| Crystal | Space group | System | expt. | Theory | Remark | Result |
|---|---|---|---|---|---|---|
| Ti (titanium) | No. 225 | - | - | DFT (PBE) | - | C44 58.40 GPa |
| Al8C5 | R-3m | - | - | SevenNet-l3i5 (machine-learned potential) | - | C44 20.48 GPa; isotropic Poisson ratio (VRH) 0.342; polycrystalline longitudinal sound velocity 8.282 km s⁻¹; transverse elastic wave velocity in the polycrystal 4.061 km s⁻¹; Debye temperature from elastic constants 575.5 K |
| MoRhIr2 | P3m1 | - | - | SevenNet-0 (machine-learned potential) | - | C44 54.65 GPa; isotropic Poisson ratio (VRH) 0.407; polycrystalline longitudinal sound velocity 4.719 km s⁻¹; transverse elastic wave velocity in the polycrystal 1.865 km s⁻¹; Debye temperature from elastic constants 256.4 K |
| BaIPSr | No. 160 | - | - | PET-OMAD-S (machine-learned potential) | - | C44 16.56 GPa; isotropic Poisson ratio (VRH) 0.257; polycrystalline longitudinal sound velocity 3.295 km s⁻¹; transverse elastic wave velocity in the polycrystal 1.885 km s⁻¹; Debye temperature from elastic constants 188.8 K |
| AgO8Pt3Sc | No. 160 | - | - | MACE-MPA-0+D3(BJ) (machine-learned potential) | - | C44 15.28 GPa; isotropic Poisson ratio (VRH) 0.402; polycrystalline longitudinal sound velocity 4.578 km s⁻¹; transverse elastic wave velocity in the polycrystal 1.852 km s⁻¹; Debye temperature from elastic constants 269.1 K |
| BGe2Ta | No. 156 | - | - | PET-OMat-S (machine-learned potential) | - | C44 31.13 GPa; isotropic Poisson ratio (VRH) 0.333; polycrystalline longitudinal sound velocity 4.188 km s⁻¹; transverse elastic wave velocity in the polycrystal 2.093 km s⁻¹; Debye temperature from elastic constants 269.6 K |
| TiPtSi2 | P4/mmm | on the lattice of TiNiSi2 | - | DFT (PBE) | - | C44 49.09 GPa |
| Al3As2Sb | No. 119 | - | - | MACE-MPA-0 (machine-learned potential) | - | C44 41.82 GPa; isotropic Poisson ratio (VRH) 0.309; Vickers hardness predicted by an empirical model 4.456 GPa; polycrystalline longitudinal sound velocity 5.255 km s⁻¹; transverse elastic wave velocity in the polycrystal 2.764 km s⁻¹; Debye temperature from elastic constants 313.6 K |
| In2N5Sc2Y | No. 160 | - | - | SevenNet-l3i5+D3(BJ) (machine-learned potential) | - | C44 96.16 GPa |
| C2N4Nb3Ti3 | No. 156 | - | - | MACE-MPA-0 (machine-learned potential) | - | C44 175.8 GPa; isotropic Poisson ratio (VRH) 0.287; polycrystalline longitudinal sound velocity 8.309 km s⁻¹; transverse elastic wave velocity in the polycrystal 4.544 km s⁻¹; Debye temperature from elastic constants 691.5 K |
| Ni3O6S | No. 146 | - | - | SevenNet-0 (machine-learned potential) | not the ground state | C44 64.14 GPa; isotropic Poisson ratio (VRH) 0.330; polycrystalline longitudinal sound velocity 6.951 km s⁻¹; transverse elastic wave velocity in the polycrystal 3.501 km s⁻¹; Debye temperature from elastic constants 555.9 K |
| osbornite (titanium(III) nitride) | - | - | C44 163 GPa (cubic), Poisson's ratio 0.25, longitudinal speed of sound 9.4 km/s (Brillouin scattering), transverse speed of sound 5.72 km/s (Brillouin scattering), Debye temperature 650 K | DFT (PBEsol) | - | C44 171.7 GPa; isotropic Poisson ratio (VRH) 0.226; polycrystalline longitudinal sound velocity 10.16 km s⁻¹; transverse elastic wave velocity in the polycrystal 6.040 km s⁻¹; Debye temperature from elastic constants 946.6 K |